Calculated properties

- Sn2S3Se in P3m1, on the lattice of W2S3Se: r²SCAN+D3(BJ) average nearest-neighbor distance 2.530 Å, avg. NN distance at the Sn site (6 neighbors) 2.552 Å
- RuMoWTiO8 in Pm, on the lattice of HfMoWTiO8: GGA-PBEsol average nearest-neighbor distance 1.950 Å, avg. NN distance at the Ru site (6 neighbors) 2.052 Å
- GaNbC2 in P63mc, on the lattice of GaVC2: GGA-PBEsol average nearest-neighbor distance 1.966 Å, avg. NN distance at the Nb site (4 neighbors) 1.983 Å
- HfZrTi2Si8 in C222, +3.6% shear strain between [100] and [001]: GGA-PBEsol average nearest-neighbor distance 2.581 Å, shortest Ti–neighbor distance in the first coordination shell 2.602 Å, longest Ti–X distance (X = first-shell neighbor) 2.882 Å
- high-temperature clinoenstatite (MgSiO3) in C2/c, +3% biaxial strain in the (001) plane, other dimensions held: r²SCAN average nearest-neighbor distance 1.707 Å, shortest Mg–neighbor distance in the first coordination shell 2.019 Å, longest Mg–X distance (X = first-shell neighbor) 2.443 Å
- BiSbTe3, two-dimensional structure, +2.4% biaxial strain in its plane: GGA-PBEsol average nearest-neighbor distance 3.061 Å, height difference Δz between the highest and lowest atoms 7.245 Å, shortest Bi–neighbor distance in the first coordination shell 3.057 Å, longest Bi–X distance (X = first-shell neighbor) 3.240 Å
- platinum diphosphide (PtP2) in C2/c, on the lattice of NiP2: GGA-PBE average nearest-neighbor distance 2.164 Å, avg. NN distance at the Pt site (4 neighbors) 2.240 Å
- VFeCoGe in F-43m, -2.25% uniaxial strain along [111], other dimensions held: GGA-PBE average nearest-neighbor distance 2.429 Å, shortest Ge–neighbor distance in the first coordination shell 2.436 Å, longest Ge–X distance (X = first-shell neighbor) 2.489 Å
- NiCo2SiGe in P3m1, +2.25% shear strain between [11-20] and [0001]: GGA-PBEsol average nearest-neighbor distance 2.319 Å, shortest Co–neighbor distance in the first coordination shell 2.186 Å, longest Co–X distance (X = first-shell neighbor) 2.526 Å
- SnSiGe2 in P-4m2, -3% uniaxial strain along [100], other dimensions held: LDA average nearest-neighbor distance 2.433 Å, shortest Ge–neighbor distance in the first coordination shell 2.384 Å, longest Ge–X distance (X = first-shell neighbor) 2.566 Å
- Al3Ta3As8 in P-6, on the lattice of Al3V3As8: GGA-PBEsol average nearest-neighbor distance 2.448 Å, avg. NN distance at the Ta site (5 neighbors) 2.563 Å
- Hf2Zr3N5 in C2/m, +1.5% shear strain between [001] and [010]: GGA-PBEsol average nearest-neighbor distance 2.234 Å, shortest N–neighbor distance in the first coordination shell 2.214 Å, longest N–X distance (X = first-shell neighbor) 2.313 Å
- Hf2Ta3C5 in R-3m, +1% uniaxial strain along [1-100], other dimensions held: GGA-PBEsol average nearest-neighbor distance 2.248 Å, shortest C–neighbor distance in the first coordination shell 2.231 Å, longest C–X distance (X = first-shell neighbor) 2.314 Å
- HfZr2TaSe8 in P2/m, -3.6% uniaxial strain along [001], other dimensions held: PBE+D3(BJ) average nearest-neighbor distance 2.640 Å, shortest Se–neighbor distance in the first coordination shell 2.605 Å, longest Se–X distance (X = first-shell neighbor) 2.670 Å
- Ir2Pd in I4/mmm, +1.6% biaxial strain in the (001) plane, other dimensions held: GGA-PBEsol average nearest-neighbor distance 2.689 Å, shortest Pd–neighbor distance in the first coordination shell 2.764 Å, longest Pd–X distance (X = first-shell neighbor) 2.791 Å
- Fe2Co2PtNi in P4mm, +2.4% biaxial strain in the (001) plane, other dimensions held: GGA-PBE average nearest-neighbor distance 2.496 Å, shortest Fe–neighbor distance in the first coordination shell 2.436 Å, longest Fe–X distance (X = first-shell neighbor) 2.533 Å
- ScIn3O6 in R3, +2% uniaxial strain along [11-20], other dimensions held: LDA average nearest-neighbor distance 2.099 Å, shortest O–neighbor distance in the first coordination shell 2.061 Å, longest O–X distance (X = first-shell neighbor) 2.276 Å
- GaAlNP in Pmc21, +1.5% biaxial strain in the (001) plane, other dimensions held: GGA-PBEsol average nearest-neighbor distance 2.060 Å, shortest Al–neighbor distance in the first coordination shell 1.911 Å, longest Al–X distance (X = first-shell neighbor) 1.912 Å
- Cu2HgTiTe4 in I-42m, on the lattice of Cu2HgSiTe4: r²SCAN average nearest-neighbor distance 2.595 Å, avg. NN distance at the Ti site (4 neighbors) 2.616 Å
- rutile titania in P42/mnm, +1.5% biaxial strain in the (001) plane, other dimensions held: GGA-PBEsol average nearest-neighbor distance 1.949 Å, shortest Ti–neighbor distance in the first coordination shell 1.949 Å, longest Ti–X distance (X = first-shell neighbor) 2.015 Å
- Sc2AlIn3N6 in C2/m, +3.38% shear strain between [100] and [010]: r²SCAN average nearest-neighbor distance 2.177 Å, shortest Sc–neighbor distance in the first coordination shell 2.202 Å, longest Sc–X distance (X = first-shell neighbor) 2.279 Å
- Ga4PAs3 in Amm2, +3.6% uniaxial strain along [100], other dimensions held: GGA-PBE average nearest-neighbor distance 2.459 Å, shortest P–neighbor distance in the first coordination shell 2.423 Å, longest P–X distance (X = first-shell neighbor) 2.482 Å
- manganese chloride (MnCl2) in P-3m1, on the lattice of NiCl2: rev-vdW-DF2 average nearest-neighbor distance 2.471 Å, avg. NN distance at the Mn site (6 neighbors) 2.471 Å
- HfSnC2 in Cm, +3% shear strain between [010] and [001]: GGA-PBE average nearest-neighbor distance 2.183 Å, shortest Hf–neighbor distance in the first coordination shell 2.175 Å, longest Hf–X distance (X = first-shell neighbor) 2.192 Å